{"compound": "WZ InAs", "method": "GFN1-xTB (tight binding)", "shear modulus (Hill average) [GPa]": 14.08, "Young's modulus (Hill average) [GPa]": 38.80, "elastic constant C11 [GPa]": 72.19, "elastic constant C12 [GPa]": 45.87, "elastic constant C13 [GPa]": 37.85, "elastic constant C33 [GPa]": 90.82, "measured": "InAs (F-43m): Young's modulus = 76 GPa (polycrystal); InAs (zincblende, F-43m): shear modulus = 31.4 GPa (isotropic polycrystal average)"}
{"compound": "double perovskite TaGaSr₂O₆", "space_group": "Fm3̄m", "method": "DFT-PBEsol", "shear modulus (Hill average) [GPa]": 97.48, "Young's modulus (Hill average) [GPa]": 247.2, "elastic constant C11 [GPa]": 297.8, "elastic constant C12 [GPa]": 117.0, "elastic constant C44 [GPa]": 102.5}
{"compound": "Ga₂CS", "space_group": "P3m1", "method": "PET-OMAD-S (machine-learned potential)", "shear modulus (Hill average) [GPa]": 55.62, "Young's modulus (Hill average) [GPa]": 138.2, "elastic constant C11 [GPa]": 210.7, "elastic constant C12 [GPa]": 62.44, "elastic constant C13 [GPa]": 30.18, "elastic constant C33 [GPa]": 155.7}
{"compound": "Ga₄PN₂Sb", "space_group": "I4̄2m", "method": "PET-OMAD-S (machine-learned potential)", "shear modulus (Hill average) [GPa]": 50.37, "Young's modulus (Hill average) [GPa]": 129.1, "elastic constant C11 [GPa]": 154.2, "elastic constant C12 [GPa]": 80.34, "elastic constant C13 [GPa]": 65.69, "elastic constant C33 [GPa]": 153.3}
{"compound": "Ni₂Pt₇Co₃Fe₂", "space_group": "P4mm", "method": "SevenNet-0 (machine-learned potential)", "shear modulus (Hill average) [GPa]": 61.53, "Young's modulus (Hill average) [GPa]": 168.0, "elastic constant C11 [GPa]": 308.6, "elastic constant C12 [GPa]": 161.6, "elastic constant C13 [GPa]": 166.9, "elastic constant C33 [GPa]": 268.4}
{"compound": "ScNaPBr", "space_group": "R3m", "method": "DFT-PBE", "shear modulus (Hill average) [GPa]": 19.27, "Young's modulus (Hill average) [GPa]": 48.92, "elastic constant C11 [GPa]": 77.12, "elastic constant C12 [GPa]": 26.68, "elastic constant C13 [GPa]": 16.83}
{"compound": "rock salt PbTe", "space_group": "Fm3̄m", "method": "vdW-DF-cx", "shear modulus (Hill average) [GPa]": 26.58, "Young's modulus (Hill average) [GPa]": 66.27, "Poisson's ratio (Hill average)": 0.247, "measured": "shear modulus = 21.1 GPa (300 K, from measured sound speeds, ultrasonic pulse-echo), Young's modulus = 56 GPa (cubic, polycrystal, 293 K), Poisson's ratio = 0.28 (300 K, from measured sound speeds, ultrasonic pulse-echo)"}
{"compound": "Ni₃Pd₃Si₂", "space_group": "Pmmm", "method": "SevenNet-l3i5 (machine-learned potential)", "shear modulus (Hill average) [GPa]": 56.70, "Young's modulus (Hill average) [GPa]": 154.7}
{"compound": "ZnCuS₂", "space_group": "C2/m", "method": "PET-OMat-S (machine-learned potential)", "shear modulus (Hill average) [GPa]": 20.67, "Young's modulus (Hill average) [GPa]": 55.85, "Poisson's ratio (Hill average)": 0.351, "longitudinal speed of sound in a polycrystal [km/s]": 4.380, "transverse speed of sound in a polycrystal [km/s]": 2.098, "elastic Debye temperature [K]": 272.8}
{"compound": "In₂GaN₃", "space_group": "P3̄m1", "system": "in the AlIn₂N₃ lattice", "method": "PET-OMAD-S (machine-learned potential)", "shear modulus (Hill average) [GPa]": 111.5, "Young's modulus (Hill average) [GPa]": 284.5, "elastic constant C11 [GPa]": 362.3, "elastic constant C12 [GPa]": 160.1, "elastic constant C13 [GPa]": 110.3, "elastic constant C33 [GPa]": 414.8}
{"compound": "Al₂CuAg", "space_group": "Pmm2", "method": "MACE-MPA-0 (machine-learned potential)", "shear modulus (Hill average) [GPa]": 34.85, "Young's modulus (Hill average) [GPa]": 93.50, "Poisson's ratio (Hill average)": 0.341, "longitudinal speed of sound in a polycrystal [km/s]": 4.831, "transverse speed of sound in a polycrystal [km/s]": 2.371, "elastic Debye temperature [K]": 320.8}
{"compound": "K2AgAlCl6", "space_group": "Fm-3m", "method": "PET-OMAD-S (machine-learned potential)", "shear modulus (Hill average) [GPa]": 10.98, "Young's modulus (Hill average) [GPa]": 29.73, "elastic constant C11 [GPa]": 53.34, "elastic constant C12 [GPa]": 24.07, "elastic constant C44 [GPa]": 9.05, "Poisson's ratio (Hill average)": 0.353}
{"compound": "Ga₇N₂P₅", "space_group": "R3m", "method": "GFN1-xTB (tight binding)", "shear modulus (Hill average) [GPa]": 36.98, "Young's modulus (Hill average) [GPa]": 94.68, "elastic constant C11 [GPa]": 126.5, "elastic constant C12 [GPa]": 51.60, "elastic constant C13 [GPa]": 37.85, "elastic constant C33 [GPa]": 139.0}
{"compound": "Hf₈O₁₃", "space_group": "R3̄", "method": "DFT-PBE", "shear modulus (Hill average) [GPa]": 65.66, "Young's modulus (Hill average) [GPa]": 172.6, "elastic constant C11 [GPa]": 241.4, "elastic constant C12 [GPa]": 113.2, "elastic constant C13 [GPa]": 118.1}
{"compound": "InTi", "space_group": "P4/mmm", "method": "PET-OMAD-S (machine-learned potential)", "shear modulus (Hill average) [GPa]": 52.81, "Young's modulus (Hill average) [GPa]": 134.2, "elastic constant C11 [GPa]": 174.5, "elastic constant C12 [GPa]": 50.72, "elastic constant C13 [GPa]": 71.22, "elastic constant C33 [GPa]": 143.3}
{"compound": "PbGeSi4", "space_group": "Imm2", "method": "PET-MAD-S 1.6 (machine-learned potential)", "shear modulus (Hill average) [GPa]": 39.59, "Young's modulus (Hill average) [GPa]": 99.74}